the reaction Ni(Me-amd)2* → Ni(Me-amd)* + Me-amd* on Al/Ni-terminated NiAl(110) precovered with 4.9 CN per nm² (1.64 nm² cell, Me-amd: N,N'-dimethylacetamidinate) was studied in optB88-vdW//rev-vdW-DF2 (remark: the same calculation in rev-vdW-DF2 missed its lab check on clean surfaces' barriers; the saddle has no imaginary mode on a rigid slab; the barrier may be too low, as DFT didn't follow the whole path), where its activation energy (E$_{a}$) relative to the adsorbed reactant state equals 0.68 eV.
Within RPBE on rescaled r2SCAN geometries, a self-supporting film (orientation (110), thickness 4.8 nm) of copper dialuminide in No. 140 (45 atomic layers, both faces Al-terminated and cut 1.35 Å above the next Al layer) is found to have an electronic density of states at the Fermi energy, N(E$_{F}$) of 0.351 states/(eV atom).
The F–F complex (F$_{O}$–F$_{O}$) in C-type yttrium sesquioxide (charge -1, spin 1/2, about C1 symmetry, nucleus: Y with 6 O at 2.25 to 2.37 Å, 3.65 Å from the atom with the most spin) was studied in HSE06 (remark: hardly checked against measurements for such a metal; the orbital term is left out, and may be large; the isotropic part lacks core polarization), where its ⁸⁹Y isotropic hyperfine coupling constant equals -18.5 MHz and its ⁸⁹Y dipolar hyperfine coupling constant T (A∥ = A$_{iso}$ + 2T) equals -3.04 MHz.
P6_3mc ZnO with a substitutional Ta_Zn concentration of 5.9×10²⁰ cm⁻³ (1.39% of Zn sites) (periodic array of neutral dopants, at the undoped r2SCAN lattice, site symmetry 3m) was studied in r2SCAN (remark: not checked against measurements; another form is close in energy, and other methods may prefer it), where its mean NN distance d$_{NN}$ of Ta equals 1.930 Å, its min. NN distance of Ta equals 1.885 Å, its longest Ta nearest-neighbor bond length equals 2.026 Å, its Ta off-center displacement equals 0.06 Å, its avg. NN bond length of the replaced host atom (undoped) equals 1.973 Å and its average relative lattice constant change expected on relaxing the supercell equals 0.315 %.